| Formula | Symmetry | Case | Theory | Maximum phase-matched effective nonlinear coefficient at 1064 nm [pm/V] | Phase-matched figure of merit d_eff²/n³ at 1064 nm [pm²/V²] | Kurtz–Perry effective NLO coefficient d_KP at a fundamental wavelength of 1064 nm [pm/V] | Maximum SHG coefficient d for parallel pump and harmonic polarizations at 1064 nm [pm/V] |
|---|---|---|---|---|---|---|---|
| BKO₄Ti | P3, No. 143 | wavelength: 1064 | at 1064 nm, r2SCAN carried to HSE06's gap by Miller's rule | 5.69 | 5.75 | 8.79 | 15.49 |